Mg2HgZn3Te6 (P3m1) | HSE | calculated widest gap near the Fermi level: 1.363 eV | calculated gap between filled and empty levels: 1.363 eV
IrIn2BiO8 (Cmmm) | r2SCANh (remark: not the ground state; doubtful) | calculated widest gap near the Fermi level: 1.177 eV